Computed values

hexagonal diamond tin, -1% biaxial strain in the (11-20) plane; GFN1-xTB (tight binding); energy relative to the unstrained cell 2.014 meV/atom; mean in-plane stress, positive in tension -0.902 GPa